Computed values

Within DFT-PBEsol, CaLaFe2O6 (space group Pmn21) is found to have a DOS within ~0.4 eV of E_F of 0.429 states/eV per atom, a spin polarization near E_F of -57.34 % and a largest local spin magnetic moment μ_spin of 2.681 Bohr magnetons.

Within MACE-MPA-0 (machine-learned potential), Na2ScO6I (space group R-3, no. 148) is found to have a Voigt–Reuss–Hill shear modulus of 55.15 GPa, a Hill-averaged Young's modulus of 139.8 GPa, an elastic tensor component C11 of 195.9 GPa, an elastic tensor component C12 of 59.25 GPa, an elastic tensor component C13 of 54.12 GPa and an elastic tensor component C33 of 175.4 GPa.

When SnO (P4/nmm) is measured, the electron affinity is 3.8 eV (printed film about 4 nm thick, UPS). A two-dimensional structure of SnO (space group Pca21, no. 29) (2 layers) was studied in r2SCAN+rVV10, where its conduction band minimum below the vacuum level equals 2.93 eV.

Within r2SCAN+D3(BJ), Ge_P in SrAgP (space group P63/mmc, no. 194) (1 in 8) (remark: doubtful: the moment doesn't fit the electron count, so bands are partly filled on this k-mesh) is found to have a calculated largest energy gap near the Fermi level of 0.306 eV and a calculated energy of the lowest unoccupied state relative to the highest occupied state of 0.000 eV.

Within SG4, the (110) face of Ta3Mo3C4 (space group P4mm, no. 99) (6.6 Å film) is found to have a work function of 3.94 eV.

Within DFT (LDA), HfCo5 (space group F-43m) is found to have a DOS within ~0.4 eV of E_F of 1.517 states/eV per atom, a spin polarization near E_F of -64.27 % and a largest local spin magnetic moment μ_spin of 1.602 Bohr magnetons.

A two-dimensional structure of Sn3S4Se2 was studied in DFT-PBEsol, where its conduction band minimum below the vacuum level equals 5.21 eV.

Within mBEEF, the (10-10) face of Ca2Mg3Ir (space group P63/mmc, no. 194) (10.2 Å film) is found to have a work function of 3.02 eV.

Within r2SCAN+rVV10, P_Se in YTlSSe (space group P63mc, no. 186) (1 in 8) (remark: doubtful: the moment doesn't fit the electron count, so bands are partly filled on this k-mesh) is found to have a net spin magnetisation per cell of 0.560 Bohr magnetons and a largest local spin magnetic moment μ_spin of 0.187 Bohr magnetons.

A neutral C interstitial in Mo3Ni2N (space group P4132) (24-atom cell, from the pure elements) was studied in DFT-r2SCAN, where its defect formation enthalpy ΔH_f equals 1.88 eV.

The (100) face of CoPdNi2 (space group I-4m2, no. 119) (7.1 Å film) was studied in DFT-PBEsol, where its mean nearest-neighbor separation equals 2.445 Å, its z_max − z_min of the slab's atomic positions equals 5.564 Å and its minimum interatomic distance equals 2.395 Å.

The (001) face of Mg3WN3 (space group Cmcm, no. 63) (8.9 Å film) was studied in DFT-r2SCAN, where its E_surf equals 1.10 J m⁻².